Relaxed structures from a DFT study of Fe on Al's site at the threading mixed (a+c) dislocation in AlN (P63mc)

They can include metastable forms and reference structures, such as a clean host or a free molecule. Learned potentials proposed many of the starting structures, and made any amorphous part.

The defect in the dipole's cell (Al335FeN336, net moment 3 μB), relaxed in r2SCAN:
672
Lattice="18.421 -18.8895 1.8583 18.7425 18.8895 -2.6399 0 0 9.9566" pbc="T T T"
N 16.704 11.745 -1.478
N 22.891 11.657 -1.549
Al 27.508 7.222 -1.396
N 19.827 11.699 -1.432
N 15.292 14.507 -1.378
Al 25.943 9.851 -1.266
N 18.457 14.421 -1.26
N 21.548 14.377 -1.29
Al 24.443 7.209 -1.069
Al 13.5 9.945 -1.147
Al 26.087 4.583 -1.023
Al 15.113 7.205 -0.996
Al 22.876 9.873 -0.999
Al 24.459 12.52 -1.023
N 20.376 17.098 -0.989
N 17.291 17.155 -0.984
Al 18.262 7.215 -0.882
Al 21.372 7.203 -0.905
Al 16.655 9.923 -0.943
Al 19.786 9.897 -0.894
Al 15.136 12.659 -0.941
Al 16.839 4.516 -0.793
Al 19.965 4.519 -0.761
Al 23.047 4.52 -0.83
Al 18.296 12.602 -0.803
Al 21.402 12.57 -0.829
Al 34.478 0.987 -0.667
Al 31.382 1.278 -0.672
Al 24.852 1.849 -0.655
Al 27.897 2.022 -0.745
Al 18.686 1.819 -0.571
Al 21.774 1.819 -0.59
Al 16.942 15.335 -0.617
Al 20.057 15.284 -0.588
Al 29.578 -0.491 -0.519
Al 23.594 -0.88 -0.367
Al 26.666 -0.803 -0.371
N 31.876 4.72 -0.415
Al 18.89 18.01 -0.291
Al 33.38 3.722 -0.154
Al 25.462 -3.564 -0.093
Al 9.437 0.452 -0.074
N 30.388 -4.283 -0.01
Al 6.545 0.776 0.048
N 7.092 4.415 -0.018
Al 28.651 -3.457 0.129
Al 3.486 0.866 0.051
Al 27.194 -6.243 0.198
Al 13.18 -3.683 0.234
N 8.837 7.102 0.307
Al 5.425 3.537 0.381
N 29.062 4.622 0.415
N 10.375 4.271 0.483
N 27.459 7.237 0.484
N 10.41 9.92 0.467
Al 30.359 -6.125 0.556
N 8.714 -4.67 0.63
Al 8.617 3.433 0.6
N 25.903 9.876 0.619
Al 11.769 -6.374 0.708
Al 7.195 6.208 0.7
N 11.968 7.118 0.659
N 7.172 -7.281 0.792
Fe 30.633 3.798 0.805
N 24.427 7.207 0.819
N 13.522 9.947 0.771
N 32.626 -1.586 0.896
N 26.078 4.558 0.857
Al 29.05 6.413 0.91
N 15.129 7.193 0.917
N 22.854 9.886 0.893
N 24.411 12.557 0.864
Al 10.262 -9.023 0.98
Al 10.27 -3.88 0.996
N 13.681 4.411 0.968
Al 10.364 6.125 1.046
N 18.273 7.208 1.022
N 21.372 7.2 0.991
Al 27.479 9.002 1.044
N 16.665 9.925 0.964
N 19.781 9.904 1.006
N 15.155 12.672 0.968
Al 32.221 -3.409 1.088
N 27.917 1.939 1.134
N 16.86 4.495 1.115
N 19.982 4.505 1.139
N 23.057 4.506 1.063
N 18.284 12.62 1.1
N 21.371 12.595 1.068
Al 8.744 -6.418 1.202
N 5.814 -4.578 1.161
N 34.499 1.034 1.239
N 31.437 1.379 1.235
N 24.872 1.823 1.245
Al 11.94 8.975 1.202
N 12.502 1.61 1.331
N 15.61 1.762 1.319
N 18.707 1.8 1.332
N 21.795 1.801 1.311
Al 25.996 6.344 1.328
N 20.01 15.318 1.313
N 16.904 15.357 1.288
N 29.55 -0.521 1.353
Al 27.634 3.721 1.424
Al 13.558 6.259 1.422
Al 24.412 8.984 1.377
Al 13.519 11.785 1.364
N 7.788 -1.971 1.494
N 20.531 -0.909 1.543
N 23.613 -0.901 1.533
N 26.67 -0.842 1.524
Al 12.164 3.438 1.544
Al 15.077 9.024 1.463
Al 22.908 11.652 1.539
N 4.716 -1.838 1.596
N 11.319 -1.332 1.632
N 14.356 -0.996 1.637
N 17.445 -0.919 1.574
Al 34.252 -0.8 1.587
Al 16.717 6.315 1.602
Al 19.843 6.312 1.641
Al 22.935 6.305 1.554
Al 18.222 9.013 1.583
Al 21.334 8.99 1.556
Al 16.691 11.727 1.592
Al 19.825 11.688 1.647
N 18.845 18.05 1.607
N 22.317 -14.388 1.703
N 19.198 -14.34 1.712
Al 7.377 -3.752 1.723
N 22.352 -3.62 1.745
Al 31.311 -0.507 1.749
Al 15.326 3.582 1.722
Al 24.628 3.632 1.66
N 33.333 3.797 1.731
Al 15.259 14.456 1.684
N 19.251 -3.615 1.761
N 25.485 -3.595 1.815
N 9.411 0.483 1.789
Al 18.457 3.614 1.783
Al 21.557 3.611 1.763
Al 18.434 14.393 1.813
Al 21.534 14.355 1.793
Al 18.828 -17.98 1.926
N 16.146 -14.269 1.857
N 20.929 -11.687 1.865
N 24.079 -11.735 1.93
N 22.551 -9.019 1.937
N 20.944 -6.317 1.881
N 24.071 -6.321 1.925
N 16.179 -3.633 1.866
N 6.554 0.816 1.938
N 3.505 0.895 1.95
Al 26.471 0.987 1.899
Al 29.579 1.407 1.895
N 17.831 -11.644 1.957
N 19.431 -8.991 1.955
N 17.847 -6.307 1.961
Al 4.384 -3.647 1.973
N 28.673 -3.47 2.027
Al 14.13 0.834 2.013
Al 17.202 0.898 1.997
Al 20.288 0.906 1.985
Al 23.377 0.917 1.953
Al 33.045 1.998 2
N 16.344 -8.976 2.123
N 25.698 -9.025 2.063
N 27.223 -6.258 2.109
N 13.155 -3.758 2.101
Al 17.272 17.118 2.089
Al 20.351 17.071 2.087
Al 20.723 -15.298 2.2
N 14.76 -11.6 2.225
N 14.782 -6.338 2.183
Al 19.024 -1.803 2.216
Al 22.109 -1.802 2.196
Al 25.201 -1.766 2.212
Al 28.298 -1.623 2.209
Al 11.171 0.522 2.177
Al 17.65 -15.26 2.273
Al 15.952 -1.824 2.286
Al 9.483 -1.489 2.331
Al 6.335 -1.02 2.272
Al 3.231 -0.926 2.323
N 5.446 3.572 2.289
Al 19.368 -12.582 2.437
Al 22.471 -12.617 2.419
N 13.269 -8.965 2.442
Al 20.822 -4.507 2.384
Al 23.943 -4.498 2.412
Al 12.901 -1.967 2.395
Al 20.984 -9.903 2.508
Al 19.409 -7.199 2.524
Al 22.511 -7.211 2.5
N 30.408 -6.132 2.478
Al 17.746 -4.505 2.456
N 8.629 3.435 2.489
N 30.308 3.697 2.53
Al 16.308 -12.533 2.614
Al 17.9 -9.879 2.609
Al 24.107 -9.929 2.558
Al 25.653 -7.193 2.61
N 11.716 -6.34 2.586
Al 27.123 -4.409 2.563
Al 8.187 1.592 2.646
Al 5.104 1.741 2.648
Al 2.02 1.8 2.645
N 7.223 6.226 2.61
N 11.73 -11.582 2.665
Al 16.348 -7.201 2.689
Al 14.722 -4.549 2.653
Al 27.249 -9.944 2.756
N 10.143 -3.661 2.766
Al 31.916 4.641 2.754
N 28.957 6.377 2.784
Al 14.84 -9.853 2.867
N 10.208 -8.993 2.86
Al 28.803 -7.116 2.872
N 27.425 8.984 2.93
Al 13.286 -12.499 3.012
Al 13.299 -7.203 3.007
N 32.168 -3.435 2.968
Al 7.095 4.375 3.044
N 10.42 6.126 2.969
N 8.688 -6.362 3.08
Al 11.704 -4.552 3.101
Al 30.429 -4.295 3.075
N 11.974 8.963 3.119
N 25.935 6.314 3.218
Al 11.795 -9.845 3.263
N 27.5 3.668 3.282
N 13.586 6.244 3.333
N 24.372 8.968 3.267
N 13.544 11.793 3.281
N 12.145 3.45 3.437
N 22.892 6.282 3.449
Al 8.808 7.09 3.367
N 15.095 9.021 3.374
N 22.89 11.658 3.429
Al 10.263 -7.246 3.45
N 34.215 -0.766 3.479
Al 29.019 4.66 3.49
N 16.713 6.301 3.507
N 19.818 6.295 3.541
N 18.22 9.013 3.487
N 21.313 8.983 3.453
Al 10.382 9.915 3.528
N 16.704 11.744 3.501
N 19.827 11.699 3.546
N 7.278 -3.667 3.59
N 31.287 -0.539 3.618
N 15.304 3.562 3.629
N 24.55 3.592 3.553
Al 10.423 4.299 3.569
Al 27.486 7.248 3.593
N 15.292 14.506 3.601
Al 8.832 -4.625 3.747
N 18.421 3.588 3.687
N 21.506 3.579 3.663
Al 11.95 7.128 3.719
Al 25.937 9.858 3.713
N 18.457 14.421 3.719
N 21.547 14.377 3.689
N 18.847 -17.948 3.829
N 26.432 0.948 3.802
N 29.543 1.342 3.806
Al 13.499 9.945 3.832
Al 7.22 -7.261 3.888
N 4.318 -3.603 3.865
N 14.104 0.799 3.909
N 17.167 0.864 3.897
N 20.245 0.872 3.886
N 23.33 0.878 3.855
N 33.021 2.048 3.879
Al 24.435 7.211 3.909
Al 32.626 -1.66 3.963
Al 13.658 4.454 4.029
Al 26.055 4.582 3.967
Al 15.113 7.205 3.982
Al 16.654 9.923 4.035
Al 22.874 9.874 3.979
Al 24.457 12.522 3.956
Al 15.136 12.659 4.038
N 20.376 17.098 3.989
N 17.291 17.154 3.993
N 20.736 -15.27 4.103
N 18.983 -1.836 4.115
N 22.071 -1.835 4.097
N 25.168 -1.803 4.114
N 28.256 -1.684 4.105
N 11.153 0.553 4.052
Al 18.261 7.216 4.096
Al 21.369 7.203 4.073
Al 19.785 9.897 4.085
Al 21.401 12.571 4.15
N 17.646 -15.226 4.17
N 15.911 -1.862 4.183
N 9.425 -1.382 4.233
N 6.277 -0.967 4.175
N 3.177 -0.881 4.224
Al 27.891 2.031 4.231
Al 16.838 4.516 4.185
Al 19.961 4.519 4.217
Al 23.035 4.521 4.151
Al 18.295 12.602 4.175
N 19.366 -12.561 4.334
N 22.483 -12.594 4.322
Al 5.828 -4.599 4.258
N 17.704 -4.533 4.35
N 20.793 -4.529 4.285
N 23.927 -4.52 4.32
N 12.881 -2.022 4.274
Al 34.482 0.98 4.313
Al 31.413 1.225 4.297
Al 24.849 1.849 4.323
N 20.979 -9.894 4.408
N 19.384 -7.207 4.421
N 22.503 -7.218 4.404
Al 12.503 1.675 4.401
Al 15.594 1.792 4.393
Al 18.685 1.819 4.408
Al 21.772 1.818 4.389
Al 16.943 15.335 4.362
Al 20.057 15.284 4.39
N 16.291 -12.509 4.502
N 17.879 -9.871 4.502
N 24.118 -9.923 4.466
N 25.663 -7.205 4.523
N 14.661 -4.584 4.538
N 27.122 -4.443 4.48
Al 29.573 -0.486 4.465
N 8.136 1.654 4.537
N 1.976 1.842 4.545
N 5.062 1.788 4.547
Al 17.365 -17.04 4.553
N 16.305 -7.212 4.578
Al 7.736 -2.044 4.593
Al 20.511 -0.891 4.62
Al 23.593 -0.881 4.612
Al 26.663 -0.806 4.608
N 31.841 4.662 4.621
N 27.277 -9.954 4.673
Al 4.686 -1.87 4.673
Al 11.289 -1.212 4.727
Al 14.342 -0.953 4.713
Al 17.428 -0.895 4.652
Al 18.89 18.009 4.687
Al 19.23 -14.373 4.792
Al 22.337 -14.417 4.776
N 14.801 -9.854 4.754
N 28.835 -7.135 4.79
Al 19.238 -3.597 4.839
Al 22.332 -3.601 4.819
Al 33.398 3.701 4.835
Al 16.183 -14.307 4.942
N 13.239 -12.478 4.899
Al 20.943 -11.7 4.943
N 13.241 -7.23 4.892
Al 25.462 -3.565 4.886
Al 9.437 0.452 4.904
Al 17.864 -11.66 5.042
Al 24.073 -11.747 4.998
Al 19.442 -8.99 5.036
Al 22.546 -9.017 5.011
Al 17.853 -6.295 5.045
Al 20.937 -6.305 4.958
Al 24.053 -6.306 4.998
N 11.62 -4.63 4.97
N 30.388 -4.283 4.967
Al 16.178 -3.607 4.951
Al 6.545 0.776 5.027
Al 3.486 0.866 5.029
N 7.092 4.415 4.96
N 11.739 -9.866 5.145
Al 25.678 -9.025 5.13
Al 28.652 -3.456 5.107
Al 16.371 -8.976 5.211
Al 27.195 -6.242 5.176
Al 13.18 -3.682 5.213
Al 14.82 -11.622 5.319
N 10.204 -7.274 5.33
Al 14.803 -6.318 5.277
N 28.967 4.658 5.329
N 8.837 7.102 5.285
Al 5.425 3.537 5.359
N 10.41 9.92 5.445
Al 13.314 -8.978 5.538
Al 30.359 -6.125 5.534
N 10.374 4.271 5.461
N 27.447 7.252 5.474
N 8.714 -4.666 5.608
Al 8.617 3.433 5.578
N 11.967 7.118 5.637
N 25.9 9.881 5.599
Al 11.768 -6.37 5.686
Al 30.533 3.846 5.662
Al 7.195 6.208 5.679
N 13.522 9.947 5.749
Al 11.785 -11.605 5.769
N 7.17 -7.276 5.769
N 26.062 4.558 5.849
N 24.418 7.21 5.796
N 24.41 12.559 5.843
N 32.628 -1.59 5.871
N 13.681 4.411 5.947
Al 29.027 6.406 5.895
N 15.129 7.193 5.895
N 16.664 9.926 5.943
N 22.852 9.888 5.871
N 15.155 12.674 5.947
Al 10.255 -9.013 5.957
Al 10.27 -3.876 5.976
N 23.05 4.507 6.044
Al 10.364 6.125 6.025
N 18.272 7.209 6
N 21.369 7.2 5.969
Al 27.475 9.011 6.03
N 19.78 9.905 5.985
N 21.37 12.596 6.046
N 5.814 -4.576 6.139
Al 32.222 -3.41 6.069
N 27.939 1.969 6.117
N 16.859 4.495 6.094
N 19.979 4.505 6.118
N 18.284 12.621 6.078
Al 8.742 -6.413 6.18
N 34.492 1.03 6.218
N 31.433 1.366 6.185
N 24.875 1.823 6.221
Al 11.94 8.975 6.181
N 29.551 -0.53 6.333
N 12.503 1.61 6.309
N 15.61 1.762 6.297
N 18.707 1.8 6.31
N 21.796 1.801 6.29
Al 25.986 6.349 6.308
Al 13.519 11.786 6.343
N 20.009 15.318 6.291
N 16.904 15.359 6.267
N 17.319 -16.998 6.45
Al 27.639 3.758 6.419
Al 13.558 6.259 6.401
Al 15.077 9.024 6.441
Al 24.409 8.986 6.356
N 7.788 -1.969 6.473
N 20.531 -0.909 6.521
N 23.613 -0.901 6.511
N 26.673 -0.837 6.502
Al 12.164 3.438 6.523
Al 22.932 6.306 6.534
Al 21.332 8.99 6.535
Al 22.907 11.653 6.517
N 4.716 -1.837 6.574
N 11.319 -1.333 6.611
N 14.355 -0.996 6.616
N 17.445 -0.919 6.553
Al 34.251 -0.802 6.566
Al 24.619 3.631 6.639
Al 16.717 6.315 6.58
Al 19.842 6.312 6.619
Al 18.222 9.014 6.562
Al 16.69 11.728 6.57
Al 19.825 11.688 6.625
N 18.846 18.05 6.586
N 22.317 -14.388 6.681
N 19.197 -14.34 6.688
Al 7.376 -3.75 6.702
N 19.25 -3.615 6.739
N 22.352 -3.62 6.723
Al 31.313 -0.514 6.728
Al 15.326 3.582 6.701
Al 21.554 3.61 6.743
N 33.39 3.781 6.701
Al 15.258 14.459 6.663
N 16.138 -14.271 6.826
N 20.929 -11.687 6.843
N 16.179 -3.634 6.845
N 25.486 -3.593 6.794
N 9.411 0.484 6.767
Al 18.455 3.613 6.761
Al 18.434 14.393 6.792
Al 21.534 14.356 6.772
Al 18.829 -17.981 6.907
N 24.079 -11.735 6.908
N 17.83 -11.646 6.934
N 19.431 -8.992 6.933
N 22.551 -9.019 6.915
N 17.846 -6.308 6.94
N 20.944 -6.318 6.859
N 24.071 -6.321 6.903
N 6.554 0.816 6.916
N 3.504 0.895 6.928
Al 23.38 0.916 6.932
Al 26.481 0.995 6.872
Al 29.588 1.392 6.899
N 25.698 -9.025 7.041
Al 4.383 -3.646 6.951
N 28.672 -3.471 7.005
Al 14.13 0.833 6.991
Al 17.202 0.897 6.975
Al 20.288 0.905 6.963
Al 33.032 2.001 6.985
N 16.342 -8.98 7.101
N 27.222 -6.258 7.086
N 13.155 -3.759 7.08
Al 17.273 17.12 7.068
Al 20.352 17.071 7.065
Al 17.65 -15.258 7.246
Al 20.723 -15.297 7.178
N 14.763 -11.609 7.202
N 14.781 -6.34 7.161
Al 19.024 -1.803 7.194
Al 22.11 -1.801 7.174
Al 25.203 -1.763 7.191
Al 28.298 -1.626 7.191
Al 11.172 0.522 7.155
Al 15.952 -1.824 7.264
Al 9.482 -1.485 7.309
Al 6.334 -1.019 7.251
Al 3.23 -0.926 7.302
N 5.447 3.572 7.267
Al 19.369 -12.582 7.416
Al 22.471 -12.617 7.397
N 13.268 -8.971 7.422
Al 17.746 -4.506 7.434
Al 20.822 -4.507 7.363
Al 23.944 -4.497 7.391
Al 12.9 -1.968 7.374
N 30.434 3.663 7.429
Al 20.984 -9.903 7.487
Al 24.107 -9.929 7.536
Al 19.409 -7.2 7.503
Al 22.511 -7.211 7.478
N 30.408 -6.131 7.456
Al 27.123 -4.41 7.542
N 8.63 3.435 7.467
Al 16.313 -12.539 7.596
N 11.72 -11.593 7.641
Al 17.9 -9.88 7.587
Al 25.653 -7.193 7.588
N 11.717 -6.342 7.565
Al 14.722 -4.551 7.632
Al 8.187 1.592 7.624
Al 5.103 1.742 7.626
Al 2.019 1.801 7.623
N 7.224 6.226 7.588
Al 27.249 -9.944 7.734
Al 16.347 -7.203 7.668
N 10.144 -3.663 7.747
Al 31.969 4.606 7.713
Al 14.84 -9.857 7.847
N 10.207 -8.994 7.838
Al 28.803 -7.116 7.85
N 28.985 6.33 7.778
N 32.166 -3.43 7.948
N 10.42 6.126 7.947
N 27.433 8.972 7.913
Al 13.289 -12.488 7.981
Al 13.299 -7.207 7.986
Al 7.096 4.375 8.023
N 8.688 -6.363 8.059
Al 11.705 -4.554 8.08
Al 30.429 -4.295 8.054
N 11.975 8.962 8.098
Al 11.791 -9.852 8.243
N 25.941 6.314 8.192
N 24.374 8.966 8.245
N 27.577 3.695 8.299
N 13.586 6.244 8.312
Al 8.808 7.09 8.345
N 13.545 11.793 8.26
Al 10.264 -7.246 8.429
N 12.145 3.45 8.415
N 22.897 6.282 8.429
N 15.095 9.021 8.352
N 21.315 8.983 8.431
N 34.219 -0.762 8.459
N 24.571 3.594 8.531
Al 10.423 4.299 8.547
Al 29.192 4.577 8.47
N 16.714 6.301 8.486
N 19.82 6.295 8.52
N 18.221 9.012 8.465
Al 10.382 9.915 8.506
N 7.278 -3.666 8.569
N 31.298 -0.514 8.599
N 15.305 3.562 8.607
N 21.513 3.58 8.642
Al 8.832 -4.625 8.725
N 18.424 3.589 8.665
Al 11.95 7.128 8.697
N 18.846 -17.949 8.808
N 4.318 -3.602 8.843
N 23.332 0.88 8.833
N 26.43 0.953 8.772
N 29.521 1.307 8.778
Al 7.218 -7.258 8.867
Al 32.628 -1.645 8.947
N 14.104 0.799 8.887
N 17.167 0.864 8.875
N 20.246 0.873 8.864
N 33.017 2.054 8.867
N 11.153 0.553 9.03
Al 13.659 4.454 9.008
N 20.742 -15.27 9.081
N 17.662 -15.226 9.142
N 18.984 -1.836 9.093
N 22.072 -1.834 9.075
N 25.17 -1.801 9.092
N 28.258 -1.691 9.087
Al 5.827 -4.598 9.237
N 15.911 -1.863 9.161
N 9.425 -1.382 9.211
N 6.277 -0.966 9.154
N 3.177 -0.881 9.202
N 19.37 -12.561 9.312
N 22.484 -12.594 9.3
N 17.704 -4.533 9.328
N 20.793 -4.529 9.263
N 23.928 -4.519 9.298
N 12.881 -2.023 9.253
N 20.98 -9.894 9.387
N 24.118 -9.923 9.444
N 19.385 -7.207 9.399
N 22.503 -7.218 9.382
Al 12.503 1.675 9.38
Al 15.594 1.792 9.371
Al 17.36 -17.038 9.528
N 16.3 -12.512 9.482
N 17.88 -9.87 9.48
N 25.663 -7.206 9.501
N 14.661 -4.585 9.516
N 27.121 -4.445 9.459
N 8.136 1.655 9.515
N 1.976 1.843 9.522
N 5.062 1.788 9.526
N 16.305 -7.214 9.556
Al 7.736 -2.043 9.571
Al 17.428 -0.895 9.63
Al 20.511 -0.891 9.598
N 27.277 -9.954 9.651
N 14.803 -9.859 9.732
Al 4.686 -1.869 9.652
Al 11.289 -1.213 9.705
Al 14.342 -0.954 9.691
Al 19.237 -14.373 9.771
Al 22.339 -14.417 9.755
N 13.253 -12.495 9.846
N 28.835 -7.135 9.769
Al 19.238 -3.597 9.817
Al 22.333 -3.601 9.797
Al 16.207 -14.311 9.926
Al 20.944 -11.699 9.922
N 13.242 -7.234 9.87
Al 20.937 -6.305 9.936
N 11.621 -4.634 9.949
Al 16.178 -3.608 9.93
Al 17.868 -11.659 10.022
Al 24.074 -11.747 9.977
Al 19.443 -8.99 10.014
Al 22.546 -9.017 9.989
Al 17.853 -6.295 10.023
Al 24.053 -6.305 9.976
N 11.745 -9.88 10.123
Al 25.678 -9.025 10.109
Al 16.372 -8.977 10.19
Al 14.82 -11.631 10.296
N 10.206 -7.281 10.308
Al 14.803 -6.32 10.255
Al 13.315 -8.984 10.515
Al 11.805 -11.628 10.744
N 17.319 -16.996 11.426
